Calculated properties

| formula | space group | system | method | remark | result |
|---|---|---|---|---|---|
| monoclinic zirconia | - | selenium on the oxygen site, 4e Wyckoff site, 3 Zr + 1 O neighbours, mean distance 2.21 Å, most favourable growth conditions, Δμ_Se = -1.51 eV and Δμ_O = -4.76 eV relative to the elemental phases | r2SCAN with HSE06 band edges | not checked against measurements | formation energy with Fermi level at valence band top (charge +3) -2.87 eV; formation energy with Fermi level at valence band top (charge +2) -1.47 eV; formation energy with Fermi level at valence band top (charge +1) 1.05 eV; formation energy with Fermi level at valence band top (charge 0) 3.06 eV; formation energy with Fermi level at valence band top (charge -1) 8.43 eV; formation energy with Fermi level at valence band top (charge -2) 13.40 eV |
| rhombohedral indium gallium zinc oxide | R3m, no. 160 | potassium on the indium site, at the chemical-potential limit giving the lowest formation energy, Δμ(K) = -2.23 eV, Δμ(In) = -2.98 eV (elemental references) | r2SCAN with HSE06 band edges + a polaron self-interaction correction | not checked against measurements | formation energy with Fermi level at valence band top (charge -1) 5.77 eV |
| Si2ON2 | Cmc21 | Cr on Si's site, in the growth that favours it most, with chemical potentials relative to the elements of -0.72 eV for Cr and -1.69 eV for Si | r2SCAN with HSE06 band edges | not checked against measurements | formation energy with Fermi level at valence band top (charge +2) 0.70 eV; formation energy with Fermi level at valence band top (charge +1) 0.77 eV; formation energy with Fermi level at valence band top (charge 0) 2.09 eV; formation energy with Fermi level at valence band top (charge -1) 5.82 eV; formation energy with Fermi level at valence band top (charge -2) 11.20 eV; formation energy with Fermi level in mid gap 2.09 eV |
| alpha-aluminum fluoride | R-3c, no. 167 | tantalum at an interstitial site, each chemical potential set to the energy per atom of the pure element | DFT-HSE06 | a lower state may be missing; an unsure finite-size correction; a hybrid suits this metal reservoir poorly; not checked against measurements | formation energy with Fermi level at valence band top (charge +5) -15.26 eV |
| cubic scandium oxide | - | lanthanum on the scandium site, at the 8a Wyckoff position, CN = 6 (O), d_avg = 2.12 Å, growth conditions most favourable for incorporation, Δμ(La) = -7.85 eV, Δμ(Sc) = -8.01 eV, zero = pure element | r2SCAN with HSE06 band edges | not checked against measurements | formation energy with Fermi level at valence band top (charge +2) 1.52 eV; formation energy with Fermi level at valence band top (charge 0) 1.61 eV; formation energy with Fermi level in mid gap 1.61 eV |
| 2H-molybdenum diselenide | P63/mmc, no. 194 | niobium on the molybdenum site, at the chemical-potential limit giving the lowest formation energy, Δμ(Nb) = -1.6 eV, Δμ(Mo) = -0.85 eV (elemental references) | r2SCAN+rVV10 with HSE06 band edges + a hydrogenic model with r2SCAN's band mass | not checked against measurements | formation energy with Fermi level at valence band top (charge 0) 0.28 eV |
| Dy2O3 | Ia-3 | Al on Dy's site, on the 8a site with 6 O neighbours at a mean 2.28 Å, in the growth that favours it most, with chemical potentials relative to the elements of -6.92 eV for Al and -7.83 eV for Dy | r2SCAN with HSE06 band edges + a polaron self-interaction correction | the guest's 4f shell is frozen; not checked against measurements | formation energy with Fermi level at valence band top (charge +1) 0.74 eV |
| h-boron nitride | - | barium on the boron site, at the chemical-potential limit giving the lowest formation energy, Δμ(Ba) = -1.22 eV, Δμ(B) = -1.77 eV (elemental references) | r2SCAN+rVV10 with HSE06 band edges | not converged with the cell's size; not checked against measurements | formation energy with Fermi level at valence band top (charge -1) 8.64 eV; formation energy with Fermi level at valence band top (charge -2) 14.85 eV; formation energy with Fermi level in mid gap 5.88 eV |
| zinc-blende Ge0.5Si0.5 | F-43m, no. 216 | manganese on the silicon site, at the chemical-potential limit giving the lowest formation energy, Δμ(Mn) = -0.83 eV, Δμ(Si) = 0 eV (elemental references) | r2SCAN with HSE06 band edges | not checked against measurements | formation energy with Fermi level at valence band top (charge 0) 2.25 eV; formation energy with Fermi level at valence band top (charge -1) 2.82 eV; formation energy with Fermi level at valence band top (charge -2) 3.82 eV; formation energy with Fermi level in mid gap 2.25 eV |
| cubic ordered In0.75Al0.25As | P-43m, no. 215 | nickel at an interstitial site, ordered alloy, under the most favorable growth conditions for the defect, Δμ_Ni = -0.38 eV relative to the elemental phase | r2SCAN+rVV10 with HSE06 band edges | a lower state may be missing; not checked against measurements | formation energy with Fermi level at valence band top (charge +2) 1.29 eV; formation energy with Fermi level at valence band top (charge +1) 1.26 eV; formation energy with Fermi level at valence band top (charge 0) 1.80 eV; formation energy with Fermi level in mid gap 1.78 eV |
| diamond cubic silicon | - | substitutional zirconium, at the chemical-potential limit giving the lowest formation energy, Δμ(Zr) = -1.99 eV, Δμ(Si) = 0 eV (elemental references) | r2SCAN with HSE06 band edges | not checked against measurements | formation energy with Fermi level at valence band top (charge +2) 3.68 eV; formation energy with Fermi level at valence band top (charge 0) 3.94 eV; formation energy with Fermi level at valence band top (charge -1) 5.62 eV; formation energy with Fermi level at valence band top (charge -2) 7.01 eV; formation energy with Fermi level in mid gap 3.94 eV |
| zinc-blende gallium arsenide | F-43m, no. 216 | vanadium on the gallium site, at the chemical-potential limit giving the lowest formation energy, Δμ(V) = -1.33 eV, Δμ(Ga) = -0.9 eV (elemental references) | r2SCAN with HSE06 band edges | a lower state may be missing; not checked against measurements | formation energy with Fermi level at valence band top (charge +2) 2.02 eV |
| t-tellurium | - | oxygen at an interstitial site, under the most favourable growth conditions for the dopant, Δμ_O = -1.68 eV relative to the elemental phase | r2SCAN+rVV10 with HSE06 band edges | an unsure finite-size correction; a lower state may be missing; not checked against measurements | formation energy with Fermi level at valence band top (charge 0) 1.23 eV; formation energy with Fermi level at valence band top (charge -2) 2.80 eV; formation energy with Fermi level in mid gap 1.23 eV |
| 1T-hafnium disulfide | P-3m1, no. 164 | lanthanum on the hafnium site, at chemical potentials of 0 eV (La) and 0 eV (Hf) with respect to the elemental reference phases | r2SCAN+rVV10 with HSE06 band edges | not checked against measurements | formation energy with Fermi level at valence band top (charge +2) 1.36 eV; formation energy with Fermi level at valence band top (charge +1) 1.51 eV; formation energy with Fermi level at valence band top (charge -1) 1.48 eV; formation energy with Fermi level in mid gap 0.55 eV |
| molybdenite (molybdenum disulfide) | P63/mmc, no. 194 | zirconium on the molybdenum site, at the chemical-potential limit giving the lowest formation energy, Δμ(Zr) = -2.75 eV, Δμ(Mo) = -0.32 eV (elemental references) | r2SCAN+rVV10 with HSE06 band edges | the defect may not keep this charge in a larger cell; not checked against measurements | formation energy with Fermi level at valence band top (charge +1) 2.33 eV |
| wurtzite beryllium oxide | - | yttrium on the beryllium site, each chemical potential set to the energy per atom of the pure element | DFT-HSE06 | a hybrid suits this metal reservoir poorly; not checked against measurements | formation energy with Fermi level at valence band top (charge -3) 32.08 eV |
| body-centered tetragonal niobium dioxide | I41/a, no. 88 | bromine on the oxygen site, at the 16f Wyckoff position with 3 Nb nearest neighbors averaging 2.04 Å, under the most favorable growth conditions for the defect, Δμ_Br = -1.28 eV and Δμ_O = -3.82 eV with respect to the pure elements | r2SCAN with HSE06 band edges | a lower state may be missing; not converged with the cell's size; not checked against measurements | formation energy with Fermi level at valence band top (charge +1) 2.07 eV; formation energy with Fermi level in mid gap 2.82 eV |
| tungstenite (tungsten disulfide) | P63/mmc, no. 194 | hydrogen at an interstitial site, under the most favourable growth conditions for the dopant, Δμ_H = -0.71 eV relative to the elemental phase | r2SCAN+rVV10 with HSE06 band edges | not checked against measurements | formation energy with Fermi level at valence band top (charge +1) 1.57 eV; formation energy with Fermi level at valence band top (charge 0) 2.56 eV; formation energy with Fermi level at valence band top (charge -1) 3.74 eV; formation energy with Fermi level in mid gap 2.36 eV |
| orthorhombic ordered Hf0.5Zr0.5O2 | Cmmm, no. 65 | arsenic at an interstitial site, each chemical potential set to the energy per atom of the pure element | DFT-HSE06 | a lower state may be missing; not checked against measurements | formation energy with Fermi level at valence band top (charge -1) 9.60 eV; formation energy with Fermi level at valence band top (charge -3) 17.40 eV; formation energy with Fermi level at valence band top (charge -4) 22.31 eV; formation energy with Fermi level at valence band top (charge -5) 27.34 eV |
| C | Fd-3m | Cd on C's site, with the pure elements as reservoirs | DFT-HSE06 | not converged with the cell's size; not checked against measurements | formation energy with Fermi level at valence band top (charge -2) 22.02 eV |
| zinc-blende silicon carbide | - | calcium on the carbon site, at the chemical-potential limit giving the lowest formation energy, Δμ(Ca) = -0.63 eV, Δμ(C) = -0.03 eV (elemental references) | r2SCAN with HSE06 band edges | not converged with the cell's size; not checked against measurements | formation energy with Fermi level at valence band top (charge +2) 7.07 eV; formation energy with Fermi level at valence band top (charge +1) 8.63 eV; formation energy with Fermi level at valence band top (charge 0) 10.80 eV; formation energy with Fermi level in mid gap 9.30 eV |
| trigonal yttrium oxyfluoride | - | arsenic on the fluorine site, at the chemical-potential limit giving the lowest formation energy, Δμ(As) = 0 eV, Δμ(F) = -4.97 eV (elemental references) | r2SCAN with HSE06 band edges | not checked against measurements | formation energy with Fermi level at valence band top (charge +2) -0.66 eV; formation energy with Fermi level at valence band top (charge +1) 2.36 eV; formation energy with Fermi level at valence band top (charge 0) 5.83 eV; formation energy with Fermi level at valence band top (charge -1) 9.74 eV; formation energy with Fermi level at valence band top (charge -2) 14.04 eV; formation energy with Fermi level in mid gap 5.68 eV |
| tetragonal ordered Ge0.25Si0.75 | P-4m2, no. 115 | molybdenum at an interstitial site, ordered alloy, under the most favorable growth conditions for the defect, Δμ_Mo = -1.41 eV relative to the elemental phase | r2SCAN with HSE06 band edges | a lower state may be missing; the defect may not keep this charge in a larger cell; not checked against measurements | formation energy with Fermi level at valence band top (charge -2) 6.73 eV |
| alpha-alumina | R-3c, no. 167 | silver at an interstitial site, under the most favourable growth conditions for the dopant, Δμ_Ag = 0 eV relative to the elemental phase | r2SCAN with HSE06 band edges | a lower state may be missing; the guest may have taken a host atom's site; an unsure finite-size correction; not checked against measurements | formation energy with Fermi level at valence band top (charge +4) -0.01 eV; formation energy with Fermi level at valence band top (charge +3) 0.57 eV |
| wurtzite indium nitride | P63mc, no. 186 | chlorine at an interstitial site, μ_Cl = -1.95 eV referenced to elemental Cl | r2SCAN with HSE06 band edges | an unsure finite-size correction; a lower state may be missing; not checked against measurements | formation energy with Fermi level at valence band top (charge +1) 3.90 eV; formation energy with Fermi level in mid gap 4.24 eV |
| wurtzite CdS | P63mc | interstitial H, in the growth that favours it most, with chemical potentials relative to the elements of -0.71 eV for H | r2SCAN+rVV10 with HSE06 band edges | not checked against measurements | formation energy with Fermi level at valence band top (charge +1) 0.14 eV; formation energy with Fermi level at valence band top (charge -1) 4.14 eV; formation energy with Fermi level in mid gap 1.25 eV |
| tetragonal perovskite lead titanate | - | hafnium on the lead site, at the chemical-potential limit giving the lowest formation energy, Δμ(Hf) = -6.02 eV, Δμ(Pb) = 0 eV (elemental references) | r2SCAN with HSE06 band edges | not checked against measurements | formation energy with Fermi level at valence band top (charge +2) -2.48 eV; formation energy with Fermi level at valence band top (charge +1) 0.31 eV; formation energy with Fermi level in mid gap 0.58 eV |
| CuAu-ordered Ga0.5Al0.5As | P-4m2, no. 115 | indium on the aluminum site, ordered alloy, at the chemical-potential limit that minimizes the defect formation energy, μ_In = -0.78 eV and μ_Al = -1.25 eV referenced to the elements | r2SCAN with HSE06 band edges | not checked against measurements | formation energy with Fermi level at valence band top (charge 0) 0.15 eV; formation energy with Fermi level in mid gap 0.15 eV |
| cristobalite-like germanium diselenide | I-42d, no. 122 | hydrogen at an interstitial site, under the most favourable growth conditions for the dopant, Δμ_H = -0.71 eV relative to the elemental phase | r2SCAN+rVV10 with HSE06 band edges | not checked against measurements | formation energy with Fermi level at valence band top (charge +1) 0.33 eV; formation energy with Fermi level at valence band top (charge -1) 3.23 eV; formation energy with Fermi level in mid gap 1.51 eV |
| rutile tin dioxide | P42/mnm, no. 136 | calcium on the tin site, at the chemical-potential limit giving the lowest formation energy, Δμ(Ca) = -5.77 eV, Δμ(Sn) = -3.41 eV (elemental references) | r2SCAN with HSE06 band edges + a polaron self-interaction correction | not checked against measurements | formation energy with Fermi level at valence band top (charge -1) 5.71 eV; formation energy with Fermi level in mid gap 4.28 eV |
| CaF2 | Fm-3m | Sn on Ca's site, in the growth that favours it most, with chemical potentials relative to the elements of 0 eV for Sn and -5.46 eV for Ca | r2SCAN with HSE06 band edges | an unsure finite-size correction; not checked against measurements | formation energy with Fermi level at valence band top (charge -3) 25.53 eV; formation energy with Fermi level at valence band top (charge -4) 34.60 eV |
| beta-silicon nitride | - | carbon on the silicon site, at the chemical-potential limit giving the lowest formation energy, Δμ(C) = 0 eV, Δμ(Si) = -1.6 eV (elemental references) | r2SCAN with HSE06 band edges | not checked against measurements | formation energy with Fermi level at valence band top (charge 0) 4.37 eV; formation energy with Fermi level at valence band top (charge -1) 8.59 eV; formation energy with Fermi level at valence band top (charge -2) 12.96 eV; formation energy with Fermi level in mid gap 4.37 eV |